substitutional Br on the S site in freestanding 1T-HfS₂ monolayer; dielectric-dependent range-separated hybrid r²SCAN; thermodynamically stable charge state with the Fermi level at mid-gap: 1 e; highest stable charge state: 1 e; smallest stable q (signed): 0.00 e
oxygen substituting for selenium in a free-standing black-phosphorus-like puckered SnSe monolayer; dielectric-dependent range-separated hybrid r²SCAN (remark: a charge is only barely stable); thermodynamically stable charge state with the Fermi level at mid-gap: 0.00 e; highest stable charge state: 2 e; smallest stable q (signed): -2 e
Fe substitutional at the Mo site of freestanding single-layer 2H-MoTe₂; dielectric-dependent range-separated hybrid r²SCAN; thermodynamically stable charge state with the Fermi level at mid-gap: 0.00 e; highest stable charge state: 1 e; smallest stable q (signed): -1 e
Mo_S adjacent to V_S in the same S plane, free-standing 2H-MoS₂ single layer; r²SCAN+rVV10; thermodynamically stable charge state with the Fermi level at mid-gap: 0.00 e